| Crystal | Case | Theory | Remark | Result |
|---|---|---|---|---|
| polar orthorhombic (Pca21) Hf0.5Zr0.5O2 with Ca on 3.12% of the cation sites, compensating vacancies on 1.56% of the O sites and uncompensated vacancies on 1.56% of the O sites | stress-free, one quasi-random Zr16Hf15CaO62 cell | r2SCAN+rVV10 | - | CN_eff(Ca) 6.1; mean bond length at Ca sites 2.305 angstrom; CN_eff(Hf) 6.7; mean bond length at Hf sites 2.127 angstrom; CN_eff(Zr) 6.4; mean bond length at Zr sites 2.143 angstrom |
| calcium-doped tetragonal ZrO2 (space group P42/nmc) with Ca on 3.12% of its cation sites and compensating vacancies on 1.56% of its O sites | on a (111) polar-phase template at +1% epitaxial strain, in its own energetically favored orientation, one Zr31CaO63 quasirandom configuration | r2SCAN+rVV10 | - | CN_eff(Ca) 6.6; mean bond length at Ca sites 2.326 angstrom; CN_eff(Zr) 6.5; mean bond length at Zr sites 2.152 angstrom; CN_eff(O) 3.3; mean bond length at O sites 2.156 angstrom |
| calcium-doped tetragonal Hf0.5Zr0.5O2 (space group P42/nmc) with Ca on 6.25% of its cation sites and compensating vacancies on 3.12% of its O sites | on a (001) polar-phase template at +2% epitaxial strain, in its own energetically favored orientation, one Hf15Zr15Ca2O62 quasirandom configuration | r2SCAN+rVV10 | the tetragonal cell is distorted, and is tetragonal only on average | CN_eff(Ca) 6.2; mean bond length at Ca sites 2.374 angstrom; CN_eff(Hf) 6.2; mean bond length at Hf sites 2.126 angstrom; CN_eff(Zr) 6.4; mean bond length at Zr sites 2.154 angstrom |
| antipolar orthorhombic (Pbca) HfO2 with Ca on 3.12% of the cation sites and compensating vacancies on 1.56% of the O sites | clamped to the polar phase's (111) plane at +2% biaxial strain, in its own lowest orientation, one quasi-random Hf31CaO63 cell | r2SCAN+rVV10 | - | CN_eff(Ca) 6.1; mean bond length at Ca sites 2.337 angstrom; CN_eff(Hf) 6.7; mean bond length at Hf sites 2.143 angstrom; CN_eff(O) 3.4; mean bond length at O sites 2.144 angstrom |
| Ca-doped antipolar orthorhombic Pbca Hf0.5Zr0.5O2 with 3.12% Ca on the cation sites and 1.56% charge-compensating O vacancies on the O sites | on a (001) polar-phase template at +1% epitaxial strain, in its own energetically favored orientation, one Zr16Hf15CaO63 quasirandom configuration | r2SCAN+rVV10 | - | CN_eff(Ca) 6.0; mean bond length at Ca sites 2.311 angstrom; CN_eff(Hf) 6.7; mean bond length at Hf sites 2.133 angstrom; CN_eff(Zr) 6.7; mean bond length at Zr sites 2.152 angstrom |
| superlattice of alternating (110) layers of perovskite SrTiO3 and CaHfO3 | 1 and 1 cation planes in turn, stress-free, space group Ccc2 | r2SCAN+rVV10 | not checked against measurements | CN_eff(Ca) 6.2; maximum Ca displacement from the ideal position 0.55 angstrom; average distance from Hf to its bonded neighbors 2.068 angstrom; shortest bond distance involving hafnium 2.032 angstrom; CN_eff(Hf) 6; maximum Hf displacement from the ideal position 0.10 angstrom |